Simulation summary

Within HISS, a vacancy on the Si sublattice (V_Si) in ZrSiO4 (I41/amd, #141) (total magnetic moment 1 μB for q = -1 and 0 μB for q = -2, metastable configuration at q = -1) (remark: one charge is never the lowest (negative U); such values missed their lab check) is found to have an energy released on relaxing charge state -1 from the equilibrium geometry of charge state -2 to its own of 1.94 eV, an electron–phonon coupling strength (Huang–Rhys factor) in charge state -1, from the geometry of charge state -2 of 63, an effective phonon energy ħΩ in charge state -1, along the -1/-2 configuration coordinate of 27 meV, an energy released on relaxing charge state -2 from the equilibrium geometry of charge state -1 to its own of 1.90 eV, an electron–phonon coupling strength (Huang–Rhys factor) in charge state -2, from the geometry of charge state -1 of 44 and an effective phonon energy ħΩ in charge state -2, along the -1/-2 configuration coordinate of 39 meV.
Within HSE06 ΔSCF on r2SCAN+rVV10 geometries, a surface Hf atom (bonded to 4 F and 4 O; 2.2 Å below the adsorbate-free surface's top heavy atom) beside intact adsorbed HNMe2 on monoclinic HfO2 (-111) surface after fluorination (18.3 × 10¹⁴ F atoms/cm²) (areal coverage of 0.76 per square nanometer) (remark: its lab check passed, but had no case like this; the surface is metastable, as it has a lower form; a bond of the surface opens; less sure for a transition metal in a compound) is found to have a Hf 4f7/2 chemical shift referenced to the substrate's own Hf 4f7/2 line of 0.99 eV.
the oxygen-vacancy–hydrogen complex near the interface of Al2O3-capped In0.5Ga0.5As(110) (in amorphous Al2O3, 0.3 Å from interface 1, where Al2O3 meets the top (110) surface of In0.5Ga0.5As) was studied in r²SCAN (remark: one site in one model; includes a wider rearrangement of the stack; the carrier is trapped on other atoms nearby; the passivant doesn't stay bonded at the defect; its depth differs with its charge; not checked against measurements), where its detachment energy of hydrogen as a free atom, with the charge state staying at +1 equals 2.95 eV.
A C atom (bonded to 3 H and C; one of 8 alike) of intact adsorbed Ti(OiPr)4 on adsorbate-free Ir (111) facet (areal coverage of 0.63 per square nanometer) was studied in r2SCAN ΔSCF on r2SCAN+rVV10 geometries (remark: not checked against measurements), where its core-level C 1s binding-energy shift (relative to C bonded to 3 H and C in gaseous Ti(OiPr)4, after adding the adsorbate-free surface's work function) equals 0.12 eV, its initial-state part of the C 1s shift (relative to C bonded to 3 H and C in gaseous Ti(OiPr)4, after adding the adsorbate-free surface's work function) equals 1.81 eV and its final-state (screening) part of the C 1s shift (relative to C bonded to 3 H and C in gaseous Ti(OiPr)4, after adding the adsorbate-free surface's work function) equals -1.69 eV.
Within rev-vdW-DF2 with HSE06 band edges, S on the Se site (S_Se) in ordered Mg0.125Zn0.875Se (F-43m, #216) (ordered alloy, 16e site, 3Zn+1Mg neighbours, mean bond 2.47 Å, μ_i set to the pure elemental phases) (remark: not checked against measurements) is found to have a formation energy ΔE_f with the Fermi level at the center of the bandgap of -0.37 eV and a q minimizing the formation energy E_f(q) at E_F = E_g/2 above the VBM of 0.00 e.
Al on the Ge site (Al_Ge) in quartz-type GeO2 (charge +1, spin 1, about C2 symmetry, nucleus: O with 1 Al at 1.84 Å and 1 Ge at 1.86 Å, with the most spin, mean of 2 alike) was studied in r2SCAN on HSE06 geometries (remark: in a test radical the isotropic part was over 25% off the all-electron value), where its ¹⁷O Fermi contact term equals -43.6 MHz and its anisotropic ¹⁷O hyperfine coupling constant b (A∥ = a + 2b) equals -55.7 MHz.
One N2 molecule in TiSi2O6 with an amorphous structure was studied in r2SCAN on r2SCAN+rVV10 geometries (remark: not checked against measurements; a learned potential made the glass), where its activation energy for permeation, from the gas phase to the top of the easiest path through the glass (median of 5 cells) equals 1.33 eV and its median diffusion barrier over 5 cells (highest point on the lowest-barrier path through the glass, relative to the lowest-energy site) equals 1.39 eV.
The F–Al complex (F_i–Al_Si) in 4H-SiC (4H polytype, charge 0, on the Si site with 4 C at 1.88 to 1.89 Å, atom: C with 1 F at 1.46 Å and 3 Si at 1.86 to 1.88 Å, 1.5 Å from the defect) was studied in r²SCAN, where its ground-state Bader charge of C equals -1.52 e and its Δq_Bader(C) relative to the pristine bulk equals 1.21 e.
a Pca2_1 Hf0.5Zr0.5O2 (111) slab in vacuum (5 cation layers) (spontaneous polarization along c, Hf and Zr on alternating atomic planes, substitutional NH on O sites at 2 per 45 Å² of each surface) was studied in r2SCAN+rVV10 (remark: not checked against measurements; includes the effect of the field from its faces' net charge), where its excess stress per surface in the direction of the 7.14 Å cell edge (positive values tensile) equals 2.55 N/m, its surface excess stress per side of the slab, at right angles to the 7.14 Å cell axis (negative if compressive) equals 3.33 N/m and its per-face excess shear stress magnitude along the 7.14 Å cell vector equals 0.24 N/m.
Within HSE06, V_O near the a-La2O3/a-HfO2 interface (distance to interface 1 = 5.7 Å, in a-La2O3, La coordination number 4) (remark: one site in one model; a metastable level; the glass itself may hold the carrier; a lower electronic state wasn't relaxed; not converged with the cell's size; this method missed its lab check) is found to have a (0/-1) charge transition level above the a-La2O3 VBM of 4.10 eV, a separation between the amorphous La2O3 conduction-band edge and the 0/-1 trap level, E_C − E_t of 0.62 eV, a (0/-1) charge transition level above the a-HfO2 VBM of 4.81 eV and a separation between the amorphous HfO2 conduction-band edge and the 0/-1 trap level, E_C − E_t of 0.74 eV.
Within binary-encounter-Bethe (BEB) theory on G0W0 levels//ωB97X-D3(BJ), gaseous GaCl2(SMe) (name: dichloro(methanethiolato)gallium) (remark: not checked against measurements) is found to have a position of the maximum in the electron ionisation cross-section of 70 eV.
Within RPBE + defect scattering theory, O at a vacancy of W near W on Si's site in W5Si3 (I4/mcm, #140) (replacing one 8h Si atom) (remark: not checked against measurements; spin-orbit coupling would change it) is found to have an orientationally averaged specific residual resistivity (dilute limit) of 95.4 μΩ cm per at.%.
Within r2SCAN on HSE06 geometries, the N–Ga complex (N_O–Ga_Sn) in rutile SnO2 (charge -1, spin 1/2, about C2v symmetry, nucleus: Sn with 5 O at 2.07 to 2.09 Å and 1 N at 2.11 Å, 2.11 Å from the atom with the most spin, mean of 2 alike) is found to have a spin density integrated over the atom's Voronoi cell of -0.006 electrons.
Within r2SCAN+rVV10//rev-vdW-DF2, the reaction Rh(C2H4)2(Cp)* + O* → Rh(C2H4)2* + cyclo[CH(O)CHCHCHCH]* on Rh(111) precovered with 10.2 O per nm² (surface cell area 1.57 nm²) (remark: the same calculation in rev-vdW-DF2 missed its lab check on clean surfaces' barriers; includes a transfer of charge that depends on the cell, and is probably overstated; the energy of spin polarization is rev-vdW-DF2's; only an estimate, as no saddle converged; the slab's lower magnetic state isn't used) is found to have an activation barrier with respect to the separately adsorbed reactants of 1.54 eV.
Within r2SCAN-D4/SMD//B3LYP-D4, the cleavage of the Si–Si bond in the Si cluster model Si(SiH3)2(OH)-SiH3 by aqueous OH⁻ (explicit solvation by 2 further H2O, 1 mol dm⁻³ etchant, by an associative mechanism) (remark: this method missed its lab check) is found to have a ΔG‡ at 25 °C (maximum rise in G from the reactants or any prior minimum) of 60.0 kJ mol⁻¹ and a decadic logarithm of the Eyring–Polanyi rate per bond in s⁻¹ at 25 °C with etchant at 1 mol dm⁻³ of 2.3.
Within HSE06 on r2SCAN geometries, the P63mc phase of GaN incorporating 1.2×10²¹ Cl atoms per cm³ in place of 2.78% of its N atoms (neutral dopants in a periodic supercell, undoped r2SCAN lattice parameters, without SOC) (remark: this method missed its lab check) is found to have a calculated change in the gap between the host-like VBM and CBM on doping of -0.213 eV.
Within HSE06, S on O's site next to Sn on Si's site in α-quartz SiO2 (P3221) (charge -1, spin 1/2, about C1 symmetry, nucleus: O with 1 Si at 1.59 Å and 1 Sn at 2.01 Å, 2.01 Å from the atom with the most spin) is found to have a smallest-magnitude principal value of the ¹⁷O hyperfine tensor of -86.0 MHz, an intermediate-magnitude principal value of the ¹⁷O hyperfine tensor of -86.3 MHz, a ¹⁷O HFC principal value A_ii (greatest in magnitude) of -160 MHz and a core-polarization contribution to the ¹⁷O isotropic hyperfine coupling constant of 19.2 MHz.
self-trapped holes (a peroxide at charge +2) in amorphous InGaZnO4 of low density (5.53 g/cm³) (on atoms within a few Å of an O site at the VBM, initial bond lengths O–Ga 1.95 Å and O–Zn 1.97, 2.04, 2.08 Å) was studied in r²SCAN (remark: a learned potential made the glass; not checked against measurements, and a related check on crystals missed; a single hole may be bound too weakly; one site in one model; includes a lasting rearrangement of the glass; a lower form of another sort isn't counted; the holes would rather be in the valence band), where its U_eff equals -1.14 eV.
the exit-channel complex of the gas-phase Nb(CH3)3Cl2 + NH2 → Nb(CH2)(CH3)2Cl2 + NH3 abstraction (spin-1/2 state) was studied in PW6B95-D3(BJ)//ωB97X-D3(BJ) (remark: not checked against measurements), where its relative enthalpy at 298 K (vs. separated reactants) equals -81.3 kJ mol⁻¹.
magnesium and germanium co-doped GaN, hexagonal BN-like polymorph with planarity enforced, 25% and 25% of cation sites respectively (fully relaxed Ga24Mg12Ge12N48 supercell, one special quasi-random structure) was studied in HSE06 on r2SCAN+rVV10 geometries (remark: not checked against measurements), where its ΔE relative to wurtzite equals 386.2 meV per formula unit.
The etch step (*N)2GeF2 + HF(g) → (*N)GeF3···*NH (HF adding across the Ge-N back bond; once the site has reacted with 1 HF; Ge in place of the reacting Si atom; the site also has a dative bond to *NH2) on β-Si3N4(0001) with a NH2 coverage of 6.0 nm⁻² and a NH coverage of 6.0 nm⁻² (1.50 nm² surface cell) was studied in ωB97M-V//r2SCAN+rVV10 (remark: not checked against measurements), where its adsorption energy before reaction (negative if bound) equals -0.75 eV, its reaction energy from the separated reactants to the product equals -0.55 eV and its best-site reaction energy, ΔE_r, with the separated reactants as the zero of energy equals -0.68 eV.
Anti-site disordering in Ni3Si (Pm-3m, #221) (long-range order parameter S = 0.74 (S = 1 fully ordered, S = 0 fully random), ferromagnetic starting moments) was studied in r2SCAN on PBEsol geometries (remark: this functional tends to overestimate metals' moments), where its DOS at E_F equals 0.58 states/(eV atom) and its ΔE per atom with respect to the ideal crystal equals 0.091 eV atom⁻¹.
gaseous BHFCl (name: chlorofluoroborane) was studied in G0W0@ωB97X-D3(BJ)//ωB97X-D3(BJ), where its binding energy of occupied level 7 counted down from the HOMO, degenerate levels counted once equals 20.0 eV.
Within r²SCAN, an H atom (of a hydroxyl; nearest O at 1.001 and 1.65 Å; its O has Ga at 1.89 Å (which has 5 O), Ga at 2.05 Å (5 O)) at interstitial H (charge +1; as a hydroxyl; nearest metals Ga at 2.4 Å, Ga at 2.4 Å, Zn at 2.6 Å, Zn at 2.7 Å and In at 2.8 Å) in amorphous mixed oxide of indium, gallium and zinc in the atomic proportions 1:2:1 (remark: such values missed their lab check, which had only other elements; a learned potential made the glass) is found to have a ²H quadrupole coupling C_Q (eQV_zz/h) of 0.187 MHz and a η_Q of 0.09.